CH3NH/TiSi(210) adsorption system (Si-terminated surface, crystal axes chosen so that b < c < a)
functional: RPBE//rev-vdW-DF2
remark: the same calculation in rev-vdW-DF2 missed its lab check
formation energy (gas-phase references: CH4, NH3, H2): 0.90 eV